bimolecular surface reaction of Al(CH₃)₃F and RuOF₃ adsorbates to Al(CH₃)₂F and RuO(CH₃)F₃ adsorbates on the (0001) face of ruthenium; harmonic transition-state theory on RPBE//rev-vdW-DF2 (remark: a bond is so stretched that an adsorbate may be little more than its pieces; a pose with a barely broken bond is lower; the barrier may be far too high, as the path may not begin at the reactant's lowest pose; the path may not begin at the reactant's pose; only an estimate, as no saddle converged; a reactant or product has no intact minimum); log10 of the forward rate constant in s⁻¹ (200 °C, per site at unit coverages): -7.3; log10 of the forward rate constant in s⁻¹ (300 °C, per site at unit coverages): -3.5; log10 of the forward rate constant in s⁻¹ (400 °C, per site at unit coverages): -0.9